Simulation summary

pair of neutral Te and Lu atoms in vacuum, lowest electronic state found, head-on collision, vs. center-of-mass energy; scalar-relativistic LDA (remark: not checked against measurements); internuclear separation at closest approach for E = 1 eV: 1.968 Å; internuclear separation at closest approach for E = 3 eV: 1.905 Å; internuclear separation at closest approach for E = 10 eV: 1.754 Å; internuclear separation at closest approach for E = 30 eV: 1.533 Å; internuclear separation at closest approach for E = 100 eV: 1.243 Å; internuclear separation at closest approach for E = 300 eV: 0.983 Å
freestanding (111)-oriented Hf₀.₅Zr₀.₅O₂ thin film 5 cation layers thick, cut from the ferroelectric orthorhombic Pca2_1 phase, P ∥ c, alternating Hf/Zr planes, 1 HCl(ads)/45 Å² on each face; r2SCAN+rVV10 (remark: not checked against measurements); average net cation charge from Bader analysis in cation layer 1, counted from the face with positive bound charge: 2.65 e; average net cation charge from Bader analysis in cation layer 2, counted from the face with positive bound charge: 2.67 e; average net cation charge from Bader analysis in cation layer 3, counted from the face with positive bound charge: 2.67 e; average net cation charge from Bader analysis in cation layer 4, counted from the face with positive bound charge: 2.67 e; average net cation charge from Bader analysis in cation layer 5, counted from the face with positive bound charge: 2.65 e
monoclinic hafnia (P2₁/c, #14), aluminum–nitrogen complex (Al(Hf)–N(O)), charge -1, spin 1/2, on the O site with 3 Hf at a mean 2.08 Å, about C1 symmetry, nucleus: Hf with 6 O at 2.04 to 2.27 Å and 1 N at 2.20 Å, 2.2 Å from the atom with the most spin; HSE06 (remark: this charge is never the stable one); spin density integrated over the atom's Voronoi cell: -0.005 electrons; integrated s spin density inside the atomic PAW sphere: -0.001 electrons; p-projected spin magnetization within the atom's PAW sphere: -0.001 electrons; d-projected spin magnetization within the atom's PAW sphere: -0.008 electrons
Al substituting for Ni at the Σ3 (112)[1-10] symmetric tilt grain boundary in CsCl-type NiAl, 1.24 solute atoms per nm²; r2SCAN + Landauer transport (remark: this method missed its lab check on pure metals' clean boundaries; may not be converged); solute-induced increase in specific grain boundary resistance: 0.039 fΩ m²; RA product: 0.329 fΩ m²; average reflection probability R: 25.7 %; Landauer conductance per unit area: 0.7787 ×10¹⁵ S/m²
amorphous Al2O3 with 7.2 OH per nm², reaction tBuCOOH → O2CtBu* + H* (by O-H scission; tBuCOOH = pivalic acid), 1.11 nm² cell; rev-vdW-DF2//r2SCAN+rVV10 (remark: not checked against measurements; one patch of a glass that a learned potential made; the slab has a lower form); reaction energy with the products still adsorbed and the surface annealed, referenced to the separated reactants: -1.47 eV
surface reaction CH₂NHC* → CH₂NC* + H* on the Ni-terminated δ-Ni₂Si(100) surface (axes b < a < c); rev-vdW-DF2 (remark: not checked against measurements); energy of reaction with all species adsorbed separately: -0.25 eV
reduced-density amorphous InGaZnO₄ (ρ = 5.24 g cm⁻³), In atom (neighbours O at 2.12, 2.14, 2.16, 2.18, 2.26 and 2.42 Å; nearest metal In at 3.16 Å; 4.45 Å from the defect) at an O vacancy (charge +1; the missing O was bonded to 1 In, 1 Ga and 1 Zn; nearest metals In at 1.8 Å, Zn at 2.1 Å, Ga at 2.8 Å, In at 3.0 Å and Ga at 3.3 Å); HSE06 on r2SCAN geometries (remark: a learned potential made the glass; this form is never the stable one in HSE06); local s spin magnetization inside the PAW sphere: 0.003 electrons; p-projected spin density integrated over the atomic PAW sphere: 0.000 electrons; d spin density integrated over the atom's PAW sphere: 0.000 electrons
single Na atom on freestanding pristine graphene; r2SCAN+rVV10 (remark: not checked against measurements); permeation barrier across the sheet, referenced to the landing site: 13.24 eV
wurtzite AlN (P63mc), interstitial C, charge 0, Cs symmetry, local vibrational mode: the only one, mainly a stretch of N-C; r2SCAN (remark: the ground state's spin is unsure); harmonic vibrational frequency: 1535 cm-1; harmonic LVM frequency (defect carbon as ¹³C instead of ¹²C): 1506 cm-1; ν̃_harm (¹⁴N → ¹⁵N at an N 1.31 Å from the defect C): 1509 cm-1
manganese cluster containing 5 atoms, supported on tungsten(110), prior to any reaction with the substrate; RPBE (remark: the same calculation in r2SCAN+rVV10 missed its lab check); energy of the heaped or upright form less the flat-lying form: 1.19 eV
reaction HI* + O* → OH* + I* on Si-terminated hexagonal MoSi2(10-11); optB88-vdW//rev-vdW-DF2 (remark: the same calculation in rev-vdW-DF2 missed its lab check); barrier height from the separately adsorbed reactants: 0.13 eV
the reaction MoCp(CO)2(NO)(g) + 5/2 CH3OH(g) → Mo(s) + CpH(g) + 9/2 HCHO(g) + NO(g); r2SCAN+rVV10//rev-vdW-DF2 (remark: this method missed its lab check, putting depositions too far uphill); electronic contribution to the reaction energy: 6.33 eV; ΔG at 200 °C with each gas at 1 bar: 3.79 eV; ΔG at 300 °C with each gas at 1 bar: 3.36 eV; ΔG at 400 °C with each gas at 1 bar: 2.93 eV
Co(cyclo[CCHCHCHCH])(CO)2 adsorbed on Co/Si-terminated CoSi2(110); rev-vdW-DF2 (remark: this method missed its lab check); E_f (vs. Co(s), CH₄(g), H₂O(g), H₂(g)): 7.71 eV
β-Si3N4(0001) with 6.0 NH2 and 6.0 NH per nm², band of the antisymmetric C-H stretch of CH3 bonded to Si (2 modes per cell) at the reacting site after the step N-H* + SiMe2(NMe2)2 → N-SiMe(NMe2)2* + CH4, 1.5 nm² cell; PBEsol (remark: such values missed their lab check in r2SCAN+rVV10; the product may have lower forms); intensity-weighted average harmonic wavenumber: 3024 cm-1
gaseous Si(NMe2)⁺, singlet, cation of: (dimethylamido)silicon; ωB97X-D3(BJ); Hirshfeld charge on Si: 0.73 e; q_Hirshfeld(NMe2): 0.28 e
bare TiN(100), reaction Ru(dmbd)(CO)3 → Ru(dmbd)(CO)2* + CO* (Ru(dmbd)(CO)3 = tricarbonyl(2,3-dimethylbutadiene)ruthenium) at a full inhibitor layer of 3-hexyne (bound by hexyne → C6H9* + ½ H2; 2.8 per nm²), 1.78 nm² cell; rev-vdW-DF2//r2SCAN+rVV10 (remark: not checked against measurements; its electronic state is in doubt); reaction energy from the separated reactants to the adsorbed products: 0.88 eV
layered hexagonal phase of AlN with a scandium cation fraction of 33.3%, constrained to stay flat, epitaxially strained to the (0001) plane of the wurtzite phase at -2% biaxial strain, single Al₃₂Sc₁₆N₄₈ SQS; r2SCAN (remark: the same calculation in HSE06 missed its lab check); theoretical band gap (counting any defect levels): 1.83 eV
freestanding (010)-oriented ZrO₂ thin film 6 cation layers thick, cut from the ferroelectric orthorhombic Pca2_1 phase, polar along c, each face carrying 3 H₂O per 27 Å² surface cell; HSE06 on r2SCAN+rVV10 geometries (remark: not checked against measurements); E_form from bulk monoclinic P21/c and free molecular H₂O at 0 K: -29.7 meV per cation; parent-crystal ΔE vs. bulk monoclinic (P21/c): 62.7 meV per cation
gold (Fm3̄m, #225), free-standing 0.41 nm thick (100) film, conduction along [001] at 300 K, 2 atomic planes thick; PBEsol on rescaled r2SCAN geometries (remark: not checked against measurements); ballistic conductance per width G/W at -0.2 eV relative to the Fermi level: 5.29 G₀/nm; ballistic conductance per width G/W at -0.1 eV relative to the Fermi level: 5.41 G₀/nm; ballistic conductance per width G/W at +0.1 eV relative to the Fermi level: 5.61 G₀/nm; ballistic conductance per width G/W at +0.2 eV relative to the Fermi level: 5.72 G₀/nm
amorphous indium gallium zinc oxide with an atomic ratio of In:Ga:Zn = 3:1:1, O atom (bonded to 2 In and 2 Zn; 3.57 Å from the defect) at an O vacancy holding one H (charge +1; as H on metal; the missing O was bonded to 1 In and 3 Zn; nearest metals In at 2.0 Å, Zn at 2.1 Å, Zn at 2.2 Å, Zn at 2.7 Å and Zn at 3.2 Å); r2SCAN (remark: not checked against measurements; a learned potential made the glass; without the cell's charged background, about 0.2 eV higher per unit of positive charge; with the core hole its sign may differ); O 1s BE shift (initial state only) vs. mean O BE of the defect-free film: 0.14 eV; O 1s binding energy shift in the initial-state approximation, relative to the same atom without the defect: 0.11 eV
3C-SiC (F-43m), Ti on C's site, charge +2, Ti relaxed off the site, like an interstitial beside a vacancy, no free-carrier scattering, 1e20 defects/cm³, 300 K, relaxation-time approximation; r2SCAN + T-matrix and Boltzmann transport (remark: this method missed its lab check on dopants that give free carriers; the defect's scattering is probably a little low; may not be converged in the phonon mesh); vibrational frequency below which modes carry 50% of the phonon heat flux: 1.9 THz; cutoff phonon mean free path for 50% accumulation of κ_lat: 4300 nm
gaseous B(vinyl)Cl2, name: dichloro(vinyl)borane; ωB97M-V//ωB97X-D3(BJ); C 2p weight in the excess-electron MO of the relaxed anion: 54 %; B 2p weight in the excess-electron MO of the relaxed anion: 26 %; Cl 3p weight in the excess-electron MO of the relaxed anion: 9 %; weight of the relaxed anion's excess-electron orbital outside the span of the occupied free-atom shells: 10 %; r_rms (added-electron orbital, anion at its optimized geometry): 2.0 Å
amorphous SiO2 with 4.1 Si-CH3 per nm², C atom (in a molecule with no bond to the surface; bonded to 3 C and Hf; one of 2 alike) of intact adsorbed Hf(MeCp)2Me(OMe), coverage 0.69 per nm²; PBEsol ΔSCF on r2SCAN+rVV10 geometries (remark: its lab check passed, but had no case like this; one small patch, and a learned potential made the glass); C 1s binding energy (referenced to the vacuum level of the adsorbate-free surface, calibrated to one measured line): 289.22 eV
the gas-phase reaction MoO2Br2 + SiF(OH)(OSiH3)2 → MoO2(OSiF(OSiH3)2)Br + HBr, second reactant: a molecular model of a silanol beside a fluoride; surface modeled: silica; PW6B95-D3(BJ)//ωB97X-D3(BJ) (remark: not checked against measurements); ΔH_rxn at 298 K: 5.6 kJ/mol